Mg$_3$IrH$_5$ (C2); r²SCAN shifted to the HSE06 gap; optical absorption coefficient for vertical transitions at a wavelength of 589 nm: 14 per μm
C$_4$H$_6$NiS$_6$ (P2$_1$/c); r²SCAN+rVV10 shifted to the HSE06 gap; optical absorption coefficient for vertical transitions at a wavelength of 589 nm: 5.8 per μm
Rb$_2$Na$_2$BaF$_7$ (C2/m); r²SCAN shifted to the HSE06 gap; optical absorption coefficient for vertical transitions at a wavelength of 589 nm: 25 per μm
Li3EuMnN3 (R-3); r²SCAN shifted to the HSE06 gap; optical absorption coefficient for vertical transitions at a wavelength of 589 nm: 13 per μm
BaSrSb$_2$ (P$\bar{6}$2m); r²SCAN+rVV10 shifted to the HSE06 gap; optical absorption coefficient for vertical transitions at a wavelength of 589 nm: 9.9 per μm
AsS$_2$ (C2/m); r²SCAN+rVV10 shifted to the HSE06 gap; optical absorption coefficient for vertical transitions at a wavelength of 589 nm: 4.1 per μm
HgTaI$_6$ (C2/m); r²SCAN+rVV10 shifted to the HSE06 gap; optical absorption coefficient for vertical transitions at a wavelength of 589 nm: 16 per μm
Bi6AmO12 (R-3); r²SCAN shifted to the HSE06 gap; optical absorption coefficient for vertical transitions at a wavelength of 589 nm: 5.0 per μm
Ca3TcO6 (R-3); r²SCAN shifted to the HSE06 gap; optical absorption coefficient for vertical transitions at a wavelength of 589 nm: 12 per μm
Pd(AsF$_6$)Br (P1); r²SCAN+rVV10 shifted to the HSE06 gap; optical absorption coefficient for vertical transitions at a wavelength of 589 nm: 33 per μm
Rb2PdI2Br4 (I4/mmm); r²SCAN+rVV10 shifted to the HSE06 gap; optical absorption coefficient for vertical transitions at a wavelength of 589 nm: 33 per μm
K$_3$NaCu$_2$P$_2$ (Pm); r²SCAN shifted to the HSE06 gap; optical absorption coefficient for vertical transitions at a wavelength of 589 nm: 4.7 per μm
NaAg5F8 (C2); r²SCAN shifted to the HSE06 gap; optical absorption coefficient for vertical transitions at a wavelength of 589 nm: 43 per μm
AgGa$_4$Te$_7$ (Pmn2$_1$); r²SCAN+rVV10 shifted to the HSE06 gap; optical absorption coefficient for vertical transitions at a wavelength of 589 nm: 7.4 per μm
Al2Te5 (C2/m); r²SCAN+rVV10 shifted to the HSE06 gap; optical absorption coefficient for vertical transitions at a wavelength of 589 nm: 8.6 per μm
RbIn2TaBr8 (P2/m); r²SCAN+rVV10 shifted to the HSE06 gap; optical absorption coefficient for vertical transitions at a wavelength of 589 nm: 21 per μm